Simulation summary

## rhombohedral Hg₂Zn₃SSe₄ (space group R3m)
HSE06 results
formation energy: -0.63 eV/atom

## HfNb2CN2 (space group I4mm)
r2SCAN results
formation energy: -1.27 eV/atom

## cubic K₂HgSe (space group Fm3̄m)
WC results
formation energy: -0.75 eV/atom

## orthorhombic Ti₂CuB₂ (space group Cmmm)
r2SCAN results
formation energy: -0.71 eV/atom

## tetragonal Cs₂SrMgBi₂ (space group P4̄m2)
AM05 results
formation energy: -0.56 eV/atom

## orthorhombic BaSnZnSb₂ (space group Cmc2₁)
r²SCAN+SOC results
remark: doubtful: it includes the strain energy of another functional's geometry
formation energy: -0.53 eV/atom

## rhombohedral InGaAl₃N₅ (space group R3m)
PET-MAD-S 1.6 (machine-learned potential) results
formation energy: -1.06 eV/atom

## orthorhombic In₃Ga₃As₂Sb₄ (space group Pmm2)
r2SCAN results
formation energy: -0.26 eV/atom

## V5Mo3 (space group Pmm2)
HSE06 results
formation energy: -0.09 eV/atom

## trigonal WCuAl (space group P3₁12)
HSE06 results
formation energy: 0.26 eV/atom

## rhombohedral Li₃NbS₃Te (space group R3m)
r2SCAN results
formation energy: -1.20 eV/atom

## tetragonal SrGaAlS₄ (space group P4/nbm)
PET-OMAD-S (machine-learned potential) results
formation energy: -1.33 eV/atom

## tetragonal AgAuCdSiS₄ (space group I4̄)
PBEsol results
formation energy: -0.39 eV/atom

## tetragonal TiGeAs (space group I4mm)
TM results
formation energy: -0.63 eV/atom

## tetragonal CrMoCo₈ (space group P4/m)
r²SCAN+rVV10 results
remark: doubtful
formation energy: 0.12 eV/atom

## cubic LaNi₄Cu (space group F4̄3m)
PBEsol results
formation energy: -0.15 eV/atom
experiment: LaNi4Cu (P6/mmm): formation enthalpy = -34.2 kcal/mol (298 K, aluminum solution calorimetry)

## KInO2 (space group R-3m)
RPA@r²SCAN results
formation energy: -1.85 eV/atom

## tetragonal Rb₂MnCl₅Br (space group I4mm)
SevenNet-l3i5 (machine-learned potential) results
formation energy: -1.44 eV/atom

## In2SiGeS6 (space group Cm)
HSE06+D3(BJ) results
formation energy: -0.66 eV/atom

## tetragonal ZnAlBS₄ (space group I4̄)
PBEsol results
formation energy: -0.78 eV/atom

## Zr2GaC (space group R3m)
PET-OMat-S (machine-learned potential) results
formation energy: -0.76 eV/atom

## tetragonal VIr₂Rh (space group P4/mmm)
r2SCAN results
formation energy: -0.50 eV/atom

## monoclinic K₄HClBr₂ (space group P2/m)
TM results
remark: doubtful: it includes the strain energy of another functional's geometry
formation energy: -1.52 eV/atom

## monoclinic Ag₂CdGeSeS₃ (space group Cm)
LDA results
remark: doubtful: it includes the strain energy of another functional's geometry
formation energy: -0.33 eV/atom

## trigonal Ce₂O₂S (space group P3̄m1)
PBEsol results
formation energy: -3.08 eV/atom
experiment: formation enthalpy = -1696.6 kJ/mol (hexagonal, 298 K)

## tetragonal KRbNa₂Se₂ (space group P4mm)
PET-OMat-S+D3(BJ) (machine-learned potential) results
formation energy: -1.15 eV/atom

## tetragonal Au₄BC (space group P4/mmm)
OFR2 results
formation energy: 1.06 eV/atom

## NbPtSi (space group Pnma)
LDA results
formation energy: -0.85 eV/atom

## Sc2ZnAl3 (space group R-3m)
rSCAN results
remark: doubtful: it includes the strain energy of another functional's geometry
formation energy: -0.53 eV/atom

## orthorhombic TaIr (space group Pnma)
LDA results
remark: doubtful: it includes the strain energy of another functional's geometry
formation energy: -0.55 eV/atom

## orthorhombic TlCuHfSe₃ (space group Cmcm)
r2SCAN results
formation energy: -1.01 eV/atom

## ZnPS3 (space group C2/m)
r²SCAN+rVV10+SOC results
formation energy: -0.60 eV/atom